Simulation summary

BH₃/Cu(111) adsorption system by r²SCAN+rVV10//rev-vdW-DF2 (remark: the same calculation in rev-vdW-DF2 missed its lab check on binding energies) → harmonic ΔG_ads at 200 °C, 10 Pa -0.63 eV, harmonic ΔG_ads at 300 °C, 10 Pa -0.39 eV, harmonic ΔG_ads at 400 °C, 10 Pa -0.16 eV
CH(SiCl₃)CHCHCHCH ring adsorbed on Co/Si-terminated CoSi₂(110) by r²SCAN+rVV10//rev-vdW-DF2 (remark: the same calculation in rev-vdW-DF2 missed its lab check on binding energies) → harmonic ΔG_ads at 200 °C, 10 Pa -0.27 eV, harmonic ΔG_ads at 300 °C, 10 Pa 0.05 eV, harmonic ΔG_ads at 400 °C, 10 Pa 0.37 eV
NO/Mo(110) adsorption system by rev-vdW-DF2 (remark: this method missed its lab check on binding energies) → harmonic ΔG_ads at 200 °C, 10 Pa -2.60 eV, harmonic ΔG_ads at 300 °C, 10 Pa -2.34 eV, harmonic ΔG_ads at 400 °C, 10 Pa -2.09 eV
CH₃Cl/Ru(0001) adsorption system by r²SCAN+rVV10//rev-vdW-DF2 (remark: the same calculation in rev-vdW-DF2 missed its lab check on binding energies) → harmonic ΔG_ads at 200 °C, 10 Pa 0.30 eV, harmonic ΔG_ads at 300 °C, 10 Pa 0.51 eV, harmonic ΔG_ads at 400 °C, 10 Pa 0.72 eV
AlH₂F adsorbed on the Al/Ni-terminated NiAl(110) surface by r²SCAN+rVV10//rev-vdW-DF2 (remark: the same calculation in rev-vdW-DF2 missed its lab check on binding energies) → harmonic ΔG_ads at 200 °C, 10 Pa -1.11 eV, harmonic ΔG_ads at 300 °C, 10 Pa -0.85 eV, harmonic ΔG_ads at 400 °C, 10 Pa -0.60 eV
Rh(hfac)(CO)2 adsorbed on Rh(211), hfac: hexafluoroacetylacetonate by rev-vdW-DF2 (remark: this method missed its lab check on binding energies) → harmonic ΔG_ads at 200 °C, 10 Pa -2.55 eV, harmonic ΔG_ads at 300 °C, 10 Pa -2.27 eV, harmonic ΔG_ads at 400 °C, 10 Pa -1.99 eV
cyclo[CH₂CH₂CH₂CHCH] on the Ni termination of δ-Ni₂Si(100) (cell axes b < a < c) by optB88-vdW//rev-vdW-DF2 (remark: the same calculation in rev-vdW-DF2 missed its lab check on binding energies) → harmonic ΔG_ads at 200 °C, 10 Pa -0.24 eV, harmonic ΔG_ads at 300 °C, 10 Pa 0.03 eV, harmonic ΔG_ads at 400 °C, 10 Pa 0.30 eV
RhCp(CO)2 adsorbed on Si-terminated MnP-type RhSi(011) (axes b < a < c) by r²SCAN+rVV10//rev-vdW-DF2 (remark: the same calculation in rev-vdW-DF2 missed its lab check on binding energies; some starts fell apart, so it may be short-lived) → harmonic ΔG_ads at 200 °C, 10 Pa -0.79 eV, harmonic ΔG_ads at 300 °C, 10 Pa -0.50 eV, harmonic ΔG_ads at 400 °C, 10 Pa -0.21 eV
Al(EtCp)(CH3)2 adsorbed on Al/Co-terminated CoAl(110) by rev-vdW-DF2 (remark: this method missed its lab check on binding energies; some starts fell apart, so it may be short-lived) → harmonic ΔG_ads at 200 °C, 10 Pa -1.03 eV, harmonic ΔG_ads at 300 °C, 10 Pa -0.68 eV, harmonic ΔG_ads at 400 °C, 10 Pa -0.34 eV
CH3C(CH2)OH adsorbed on Al/Rh-terminated RhAl(110) by r²SCAN+rVV10//rev-vdW-DF2 (remark: the same calculation in rev-vdW-DF2 missed its lab check on binding energies) → harmonic ΔG_ads at 200 °C, 10 Pa 0.06 eV, harmonic ΔG_ads at 300 °C, 10 Pa 0.33 eV, harmonic ΔG_ads at 400 °C, 10 Pa 0.60 eV
HF adsorbed on Al-terminated θ-CuAl2(001) by optB88-vdW//rev-vdW-DF2 (remark: the same calculation in rev-vdW-DF2 missed its lab check on binding energies; some starts fell apart, so it may be short-lived) → harmonic ΔG_ads at 200 °C, 10 Pa 0.75 eV, harmonic ΔG_ads at 300 °C, 10 Pa 0.94 eV, harmonic ΔG_ads at 400 °C, 10 Pa 1.14 eV
SiI3OCH(CH3)2 adsorbed on Si-terminated C49-TiSi2(021) (axes a < c < b) by optB88-vdW//rev-vdW-DF2 (remark: the same calculation in rev-vdW-DF2 missed its lab check on binding energies) → harmonic ΔG_ads at 200 °C, 10 Pa 0.49 eV, harmonic ΔG_ads at 300 °C, 10 Pa 0.77 eV, harmonic ΔG_ads at 400 °C, 10 Pa 1.05 eV